Simulation summary

At the r²SCAN+rVV10 level, the monoclinic AuSbTe(100) surface (C2/m, #12) shows a molecular adsorption energy of H<sub>2</sub> with the functional used of -0.07 eV.